Simulation summary

According to HSE06 on r²SCAN geometries, an In atom (bonded to 6 O at 2.13 to 2.40 Å) in amorphous In-Ga-Zn oxide (In:Ga:Zn = 3:1:2) (defect-free, quenched sample 7) (remark: such values missed their lab check, which had only other elements; a learned potential made the glass) has a C_Q (e²qQ/h) of ¹¹⁵In of 218 MHz.
At the ωB97X-D3(BJ) level, gaseous SiHMe3⁺ (doublet, cation of: trimethylsilane) shows a ZPE correction of 3.153 eV.
At the LDA level, polar orthorhombic (Pca21) HfO2 with Ca on 6.25% of the cation sites and Mo on 6.25% of the cation sites (stress-free, one quasi-random Hf28Ca2Mo2O64 cell, uniform polarization reversal through the tetragonal structure) (remark: not checked against measurements) shows a polarization switching barrier of 44.1 meV per formula unit, a relative energy of the reversed state (initial state = 0, dopants not redistributed) of -8.0 meV per formula unit and a spontaneous polarisation along c, taken as half the switched charge of 56.5 μC cm⁻².
At the harmonic transition-state theory on RPBE//rev-vdW-DF2 level, the reaction Rh(CH3C(O)CHC(CH2)O)(cod)* → Rh(cod)* + CH3C(O)CHC(CH2)O* on Rh(111) (cod: 1,5-cyclooctadiene) shows a log10 of the forward rate constant in s⁻¹ at 200 °C of 13.0, a log10 of the forward rate constant in s⁻¹ at 300 °C of 13.1, a log10 of the forward rate constant in s⁻¹ at 400 °C of 13.1 and a log10 of the reverse rate coefficient in s⁻¹ per surface site at 300 °C, for unit coverages of the reacting species of 7.2.
According to CCSD(T)//ωB97X-D3(BJ), e + SnOCl → O + SnCl+ + 2e (dissociative ionization, gas phase) (remark: not checked against measurements) has a thermochemical onset at 0 K of 10.50 eV.
According to PBEsol ΔSCF on r²SCAN+rVV10 geometries, an N atom (bonded to 3 F, and to Ru of the surface) of intact adsorbed NF3 on bare RuAl (110) substrate (θ = 1.00 nm⁻²) (remark: not checked against measurements; at best metastable, as a reacted form is lower) has a nitrogen 1s core-electron binding energy shift (ΔCEBE) from N bonded to 3 F in gaseous NF3, after addition of the work function of the surface without adsorbate of -5.34 eV.
At the r²SCAN+rVV10 with PBEsol's Born charges and ε∞ level, perovskite SrHfO3 with 1 Y_Hf and 1 Nb_Hf substitutions in 8 formula units (lowest arrangement found, stress-free, space group P-1, pseudocubic axes a ≤ b ≤ c, single domain at 0 K and fixed strain) (remark: this method missed its lab check) shows a mean static relative permittivity of 38.9, a static dielectric tensor component εaa of 45.3, a static dielectric tensor component εbb of 41.8 and a static k value in the c direction of 29.5.
At the r²SCAN+rVV10 level, the band of the bend of NH bonded to two Si (one mode per cell) at the reacting site before the step N-MoF5* + NH3 → N-MoF4(NH2)* + HF (earlier: MoF6 binds at N-H and loses F as HF; one surface proton had also moved) on β-Si3N4(0001) with 6.0 NH2 and 6.0 NH per nm² (1.5 nm² cell) (remark: not checked against measurements) shows an IR intensity per cell with the field normal to the surface of 4.7 km/mol.